formula; space group; system; theory; remark; result
ScAlSe3; No. 36; -; r2SCAN+D3(BJ); -; hole mass (harmonic mean over directions) 0.620 m_e
HfZrTi2S4Se4; No. 12; -; HSEsol; -; hole mass (harmonic mean over directions) 0.228 m_e
LiScI4; C2/m; -; LDA (VWN); doubtful; hole mass (harmonic mean over directions) 0.910 m_e
YSc2InN4; No. 74; -; mBEEF; -; hole mass (harmonic mean over directions) 0.457 m_e
BeTlSbCl6; P3; -; r2SCAN+rVV10; -; hole mass (harmonic mean over directions) 6.124 m_e
NaICl2; No. 194; -; optB86b-vdW; -; hole mass (harmonic mean over directions) 1.343 m_e
RbKBa4Bi2O10; No. 12; -; TASK; doubtful; hole mass (harmonic mean over directions) 2.026 m_e
Ca4ZnO5; No. 79; -; r2SCAN; doubtful; hole mass (harmonic mean over directions) 2.436 m_e
Mg3ZnC4N8; R-3m; -; r2SCAN; doubtful; hole mass (harmonic mean over directions) 0.923 m_e
Cd5OS4; No. 119; -; r2SCAN; -; hole mass (harmonic mean over directions) 0.358 m_e
Cd3Zn2Se2Te3; No. 160; -; r2SCAN; -; hole mass (harmonic mean over directions) 0.292 m_e
RbZnP; No. 187; -; r2SCAN; -; hole mass (harmonic mean over directions) 0.258 m_e
BaCaMo2O8; No. 82; -; mBJ; doubtful; hole mass (harmonic mean over directions) 3.131 m_e
SbSeCl; No. 166; -; TASK; -; hole mass (harmonic mean over directions) 1.468 m_e
Mg2NiBr6; No. 12; isolated sheet, 2L; rVV10; -; "hole mass (harmonic mean over directions) 0.868 m_e; largest spin moment on one atom 1.421 μB"
CdI2-type SiS2; P-3m1; sheet, 3 layers; LDA; -; hole mass (harmonic mean over directions) 0.332 m_e
Ge3AsP2; No. 12; isolated sheet, 2L; rVV10; -; hole mass (harmonic mean over directions) 0.848 m_e
PoHgSe2; No. 12; isolated sheet, 2L; r2SCAN+D3(BJ); -; hole mass (harmonic mean over directions) 0.383 m_e
Sc4Cu3AgO8; Imm2; -; PBEsol; doubtful; hole mass (harmonic mean over directions) 6.269 m_e
PbZnTe2; No. 156; isolated sheet, thickness 1 layer; rVV10; -; hole mass (harmonic mean over directions) 1.147 m_e
BiAs3S6; No. 11; -; r2SCAN+rVV10+SOC; -; hole mass (harmonic mean over directions) 0.787 m_e
Al3GaSe4TeS; Pm; -; PBEsol; doubtful; hole mass (harmonic mean over directions) 1.406 m_e
LaPbO2Cl; P21/m; -; mTASK; -; hole mass (harmonic mean over directions) 1.828 m_e
LaYCrN4; No. 11; -; PBEsol; -; "hole mass (harmonic mean over directions) 1.405 m_e; shear modulus (Hill average) 31.55 GPa; Young's modulus (Hill average) 86.39 GPa; Poisson's ratio (Hill average) 0.369; longitudinal speed of sound in a polycrystal 5.173 km/s"
Si3GeS4Se4; No. 1; -; LDA; doubtful; hole mass (harmonic mean over directions) 1.703 m_e
Y2O2BrI; No. 99; isolated sheet, 2L; r2SCAN+D3(BJ); -; hole mass (harmonic mean over directions) 0.499 m_e
Tl3AsSeS2; No. 8; -; r2SCAN; -; hole mass (harmonic mean over directions) 0.683 m_e
MgCuAgI4; I-4; -; GFN1-xTB (tight binding); -; "hole mass (harmonic mean over directions) 0.941 m_e; shear modulus (Hill average) 8.15 GPa; Young's modulus (Hill average) 20.68 GPa; highest zone-centre vibration of the computed cell 253.7 cm⁻¹; energy of mixing from MgCu2I4 and MgAg2I4 in the I-42m structure -8.860 meV/atom; Poisson's ratio (Hill average) 0.268"
Ca6HfSe8; No. 225; -; r2SCAN; -; "hole mass (harmonic mean over directions) 0.528 m_e; shear modulus (Hill average) 31.45 GPa; Young's modulus (Hill average) 76.95 GPa; elastic constant C11 101.2 GPa; elastic constant C12 18.99 GPa; elastic constant C44 26.26 GPa"
In4Nb2VPO16; No. 44; -; r2SCAN; doubtful; hole mass (harmonic mean over directions) 2.531 m_e
Sr2MgP2; Cmc21; -; r2SCAN; -; "hole mass (harmonic mean over directions) 0.640 m_e; shear modulus (Hill average) 31.00 GPa; Young's modulus (Hill average) 76.40 GPa; Poisson's ratio (Hill average) 0.232; longitudinal speed of sound in a polycrystal 5.251 km/s; transverse speed of sound in a polycrystal 3.102 km/s"
Be6Mn8Si6O24SeS; No. 195; -; PBEsol; "not the ground state; doubtful"; hole mass (harmonic mean over directions) 6.197 m_e